| Crystal | Symmetry | System | Method | Remark | Result |
|---|---|---|---|---|---|
| a-SiO2 (4.1 OH/nm²) | - | band of the antisymmetric deformation of CH3 bonded to Si (6 modes per cell) at the reacting site after the step O-H* + SiMe3Cl → O-SiMe3* + HCl, simulation cell of 1.5 nm² | r2SCAN+rVV10 | not checked against measurements; one small patch, and a learned potential made the glass; the product may have lower forms | infrared intensity I_⊥ (per cell, field perpendicular to the surface plane) 6.4 km/mol |
| low-density non-crystalline InGaZnO4 (mass density 5.24 g/cm³) | - | O atom (bonded to 2 In and 1 Ga; 2.79 Å from the defect) at an O vacancy holding two H (charge +2; as one H on metal and a hydroxyl; the missing O was bonded to 2 Ga and 2 Zn; nearest metals Ga at 1.8 Å, Ga at 1.9 Å, Zn at 2.6 Å, Zn at 3.4 Å and Zn at 3.6 Å) | DFT-r2SCAN | not checked against measurements; a learned potential made the glass; includes a lasting rearrangement of the glass; without the cell's charged background, about 0.2 eV higher per unit of positive charge; with the core hole its sign may differ | initial-state chemical shift of the O 1s binding energy from its mean in the defect-free film 0.13 eV; O 1s binding energy shift without final-state effects, relative to the same atom in the absence of the defect 0.16 eV |
| Si(100)-(2×1)-H phase with all dimers doubly occupied as H–Si–Si–H | - | band of the symmetric Si-C stretch of CH3 bonded to Si (one mode per cell) at the reacting site after the step Si-H* + SiMe3(NMe2) → Si-SiMe3* + HNMe2, simulation cell of 1.2 nm² | r2SCAN+rVV10 | the product may have lower forms | harmonic wavenumber 626 cm^-1; harmonic vibrational frequency upon H-to-D isotopic substitution 561 cm^-1 |
| Ir | Fm-3m | (111) surface | RPBE//rev-vdW-DF2 | not checked against measurements | specific surface energy 2.0 J/m² |
| [Ge(C2H4NO2)(OH)4]− in water | - | octahedral, singlet, ligand bound by 1 amine N and 1 carboxyl O; ligand, in any protonation state: glycinate | ωB97M-V/SMD//B3LYP-D4 with no outer waters | - | Ge–O(carboxyl) Wiberg bond index 0.39; Ge–N(amino) WBI 0.38; lowest Ge–OH Wiberg bond index 0.59; max. WBI(Ge–OH) 0.62 |
| β-phase Si3N4(0001) covered by 6.0 OH and 6.0 NH per nm² | - | reaction O-H* + Hf(NEtMe)4 → O-Hf(NEtMe)3* + HNEtMe (Hf(NEtMe)4 = tetrakis(ethylmethylamido)hafnium), 10 Pa gas pressure, 1.50 nm² cell | transition-state theory on optB88-vdW//r2SCAN+rVV10 | r2SCAN+rVV10 missed its lab check on sticking probabilities; an upper limit; no saddle was found; the slab has a lower form | log10 of the site-normalised net rate (s⁻¹) at 150 °C, parallel reactions not considered 4.1; log10 of the site-normalised net rate (s⁻¹) at 250 °C, parallel reactions not considered 4.1; log10 of the site-normalised net rate (s⁻¹) at 350 °C, parallel reactions not considered 4.0; log10 of the site-normalised net rate (s⁻¹) at 450 °C, parallel reactions not considered 4.0 |
| aqueous cleavage of the Si-H bond of Si(SiH3)(PH2)(OH)-H (a cluster model of silicon with phosphorus) by OH⁻ | - | plus 3 explicit H2O, etchant conc. 1 M, proceeding associatively | ωB97M-V/SMD//B3LYP-D4 | this method missed its lab check | gas-phase electronic contribution to ΔG‡ at 25 °C 40.2 kJ/mol; implicit solvation contribution to the free energy barrier at 25 °C 13.5 kJ/mol; ZPE part of the Gibbs barrier (25 °C) -6.8 kJ/mol; thermal enthalpy contribution to the Gibbs free energy of activation at 25 °C -3.8 kJ/mol; −TΔS‡ at 25 °C 10.4 kJ/mol |
| zinc blende indium monoarsenide | - | Re_{In} | DFT-HSE06 | spin-orbit coupling matters here, and is left out; less sure for a partly filled d or f shell; this method missed its lab check | donor level (0/1+) above E_v 0.38 eV; donor level (0/1+) below E_c 0.05 eV |
| clean (0001) surface of ruthenium | - | F atom (bonded to 2 Ru of the surface) of reacted NF3 (split into N (on Ru) and 3 × F (on Ru)), adsorption density 0.99 nm⁻² | r2SCAN on r2SCAN+rVV10 geometries | other products may be lower | ground-state Bader charge of F -0.64 e; Bader atomic charge q(F) in the core-hole final state, hole charge counted -0.03 e; gain in QTAIM electron population of the adsorbate due to the core hole (exaggerates the charge transfer) 0.44 |
| beta-gallium sesquioxide | - | C_{O}, O site, CN = 3 (Ga), d_avg = 1.91 Å, M = 1 μB (q = +3), 0 μB (q = +2), metastable at q = +3 | r2SCAN + one-dimensional multiphonon theory with HSE06 coupling | it has rearranged away from the named sites; one charge is never the lowest (negative U); other routes probably dominate; such values missed their lab check badly, and real capture can be far faster | direct MPE electron capture cross section at 300 K (initial charge +3) 6.6e-16 cm² |
| splitting of RhCl(PF3)* into RhCl* and PF3* on the (111) face of rhodium with preadsorbed iodine at 4.0 × 10¹⁴ cm⁻² | - | A = 1.01 nm² | harmonic transition-state theory on optB88-vdW//rev-vdW-DF2 | the same calculation in rev-vdW-DF2 missed its lab check on clean surfaces' barriers; the barrier may be too high, as the path starts above the reactants' lowest state | log₁₀ of the forward rate constant k_f (s⁻¹) at 200 °C 0.2; log₁₀ of the forward rate constant k_f (s⁻¹) at 300 °C 2.3; log₁₀ of the forward rate constant k_f (s⁻¹) at 400 °C 3.7; log10 of the site-normalized backward rate constant in s⁻¹ at unit coverages, 300 °C 1.2 |
| Ge-doped polar orthorhombic Hf0.25Zr0.75O2 (Pca2₁) with Ge on 6.25% of cation sites | - | zero stress, one Zr23Hf7Ge2O64 SQS supercell, coherent switching, oxygen moving across the cation planes, Pbcm pathway | DFT-PBEsol | the same calculation in r2SCAN+rVV10 missed its lab check; real films switch at far lower fields | forward intrinsic coercive field (maximum-slope estimate from the switching path) 16.9 MV/cm; E_c (intrinsic, max. path slope, backward) 17.0 MV/cm |
| gas-phase reaction AlEt3 + H2O → AlEt2(OH) + C2H6 | - | - | r2SCAN-D4//PBE0-D3(BJ) | not checked against measurements | ΔrH(298 K) -156.5 kJ/mol |
| alpha-aluminum(III) oxide | R-3c, No. 167 | Br_{O}, spin magnetic moments of 1 and 0 μB in charge states 0 and -1, respectively | HISS | one charge is never the lowest (negative U); this method missed its lab check | acceptor level (1−/0) above E_v 8.07 eV; acceptor level (1−/0) below E_c 1.37 eV |
| capture of a free electron by vapor-phase Y(SiH3)Cl2 with dissociation to YCl2⁻ + SiH3 | - | - | r2SCAN-D4//ωB97X-D3(BJ) | not checked against measurements | minimum energy thermochemically required for the reaction at 0 K 1.11 eV |
| water attack on cluster-modeled Al2O3 (AlF2(H2O)-OAl(OH)2(H2O)) with Al-O bond rupture in aqueous solution | - | 3 extra explicit H2O, pure water, hydrolysis reaction | ωB97M-V/SMD//B3LYP-D4 | this method missed its lab check; includes the metal's uptake of water; the metal may hold too few waters; forms with a further bridge, which can be much lower, were left out | G(reactant complex) − G(separated reactants) at 25 °C -40.5 kJ/mol; Gibbs free energy of activation for Al–O bond cleavage at 25 °C relative to the separated reactants 9.4 kJ/mol; ΔG_PC relative to isolated reactants (T = 25 °C) -11.3 kJ/mol |
| monoclinic ZrO2 | P21/c | Mo on Zr's site, net spin 2 μB at charge 0 and 3 μB at charge -1 | DD-r2SCAN | - | mass-weighted lattice relaxation ΔQ between the 0 and -1 charge states 2.96 amu^½ Å; maximum atomic displacement between charge states 0 and -1 0.32 Å |
| antiparallel bilayer of CdI2-type PbCl2 on InSe in AbbA BaC stacking | - | site letters run upward, cations lowercase and anions uppercase, layers constrained to equal in-plane lattice constants | DFT (LDA) | not checked against measurements | interlayer spacing d (between the facing atomic planes) 2.817 Å; change in electrostatic potential from the bottom vacuum to the top vacuum 52.1 mV; interlayer shear mode (SM) frequency for rigid layers 14.3 cm^-1; interlayer breathing mode of rigid layers 26.2 cm^-1 |
| CHCHC(O)CHCHC* → CCHCHC(O)CHC* + H* on Mo(110) | - | - | RPBE//rev-vdW-DF2 | not checked against measurements | energy change of the surface reaction, each species adsorbed on its own -0.19 eV |
| BCl3 adsorbed on bare Al(111) | - | coverage 0.91 per nm², intact | r2SCAN+rVV10 | - | adsorption-induced work function change 0.49 eV |
| bulk InF3 | R-3c | etch reaction InF3(s) + 2 HI(g) → InFI2(g) + 2 HF(g) | RPBE//r2SCAN+rVV10 | only r2SCAN+rVV10 has a lab check's verdict | overall energy of reaction per atom etched 0.08 eV |
| AlBr2* → AlBr* + Br* on W(110) | - | - | r2SCAN+rVV10//rev-vdW-DF2 | the same calculation in rev-vdW-DF2 missed its lab check; a bond is so stretched that an adsorbate may be little more than its pieces; the barrier may be far too high, as the path may not begin at the reactant's lowest pose; the path may not begin at the reactant's pose; the saddle is mainly another motion than the bond's breaking | barrier height from the adsorbed reactant to the transition state 0.50 eV |
| SiC | P63mc | interstitial Na at the Si core of the basal 90° Shockley partial, 4H polytype, Burgers vector 1/3⟨1-100⟩, line along ⟨11-20⟩, glide plane (0001), core structure: glide set, with the double-period reconstruction, one defect per 12.3 Å of line | HSE06 on r2SCAN geometries | the same calculation in r2SCAN missed its lab check in Si | binding energy to the dislocation (positive = attractive) at a Fermi level 0.6 eV above the VBM 1.88 eV; binding energy to the dislocation (positive = attractive) at a Fermi level 2.91 eV above the VBM 1.88 eV |
| C15 ZrMo2 | Fd-3m, No. 227 | - | r2SCAN+SOC | not checked against measurements | square of the Drude plasma energy, (ħω_p)² 25.8 eV² |
| tetragonal (P42/nmc) HfO2 with Sn on 18.8% of the cation sites | - | stress-free, one quasi-random Hf26Sn6O64 cell | r2SCAN+rVV10 | the tetragonal cell is distorted, and is tetragonal only on average | Q_Bader(Sn), mean 2.59 e; Q_Bader(Hf), mean 2.73 e; Q_Bader(O), mean -1.35 e |
| Ti(cyclo[CCHCHCHCHCH])* dissociation on N/Ti-terminated TiN(100) (yielding Ti* + cyclo[CCHCHCHCHCH]*) | - | - | r2SCAN+rVV10//rev-vdW-DF2 | this method puts whole depositions too far uphill | energy change of the surface reaction, each species adsorbed on its own 1.94 eV |
| hydroxylated bixbyite In2O3(111) surface with a bridging OH density of 3.4 nm⁻² | - | reaction O-H* + Si2Cl6 → O-Si(SiCl3)Cl2* + HCl (first ligand exchange; SiCl3 = trichlorosilyl), surface supercell of 1.78 nm² | r2SCAN+rVV10 | not checked against measurements; other bonds change too | reaction energy after desorption of the gaseous product, relative to the separated reactants -1.15 eV |
| Ti segregated at the Σ5 (310)[001] symmetric tilt grain boundary in fcc Cu | - | solute replacing Cu at 1.1 Å from the GB plane, coverage of 1 atom per 0.81 nm² | DFT-r2SCAN | this method missed its lab check | ΔE_seg (bulk Cu substitutional reference, negative = exothermic segregation) 0.14 eV |
| the gas-phase dissociative electron attachment e⁻ + MoF5(SH) → MoF4(SH) + F⁻ | - | - | PBE0-D3(BJ)//ωB97X-D3(BJ) | not checked against measurements | minimum energy thermochemically required for the reaction at 0 K -0.29 eV |
| layered Al-doped Pca2₁ HfO2, Al on 6.25% of cation sites filling adjacent cation planes ⊥ b in turn, with compensating vacancies on 1.56% of O sites | - | Hf30Al2O63 cell at its equilibrium lattice parameters | r2SCAN+rVV10 | - | average low-frequency dielectric constant at constant strain 21.7; long-axis (a) static dielectric constant, strain-clamped 18.0; static relative permittivity ε_r along the b axis at constant strain 23.3; static dielectric constant along the polar c axis at fixed strain 23.8 |
| amorphous In-Ga oxide (In:Ga = 1:2) | - | O atom (neighbours Ga at 1.83 Å (which has 5 O), Ga at 1.86 Å (4 O), In at 2.37 Å (3 O); 3.74 Å from the defect) at an O vacancy holding one H (charge -1; as H on metal; the missing O was bonded to 1 In and 3 Ga; nearest metals In at 2.0 Å, Ga at 2.1 Å, Ga at 2.2 Å, Ga at 2.4 Å and Ga at 3.2 Å) | DFT-r2SCAN | such values missed their lab check; a learned potential made the glass; metals trap two of the electrons, and in HSE06 such forms are almost never as stable as charge +1 | NQCC C_Q for ¹⁷O 4.02 MHz; EFG asymmetry parameter η 0.48 |
| vitreous Si4O5N2 | - | reaction Si-N + NH3 → Si-NH2 + H-N of one molecule with one Si-N bond, for one 1.81 Å bond between the attacked Si (bound to 2 O, 2 N) and the leaving N (bound to 3 Si, at 86° and 150° to the bond), selected for a low-energy transition state | r2SCAN+rVV10 | not checked against measurements; a learned potential made the glass; other bonds change too | pre-reactive complex energy relative to the separated reactants (free molecule and empty glass) -0.97 eV |